First-principles data

| compound | symmetry | system | expt. | functional | remark | result |
|---|---|---|---|---|---|---|
| As1 O2 | - | Br_O defect (site 1 of 3) in a sheet, site fraction 1/16 | - | LAK | doubtful: it includes the strain energy of another functional's geometry | substitution energy E_sub 1.2 eV |
| Co3 Si1 | Cmcm, no. 63 | (0 0 1) facet, 7.3 Å slab | bulk Co3 Si1 (phase not stated): band gap = 0 eV (metallic, no gap) | HSE06 hybrid DFT | - | calculated electronic band gap 0.0 eV |
| Mn1 Pt1 S3 Se1 | Pm, no. 6 | - | - | HSE06 hybrid DFT | not the ground state; doubtful: it includes the strain energy of another functional's geometry | excess enthalpy over a mechanical mixture of P2/m MnPtSe4 and P2/m MnPtS4 4.638 meV atom⁻¹ |
| Ag3 Cs1 Se2 | C2/m, no. 12 | (1 0 0) facet, 22.8 Å slab | - | HSE06 hybrid DFT | - | electron affinity χ 3.3 eV |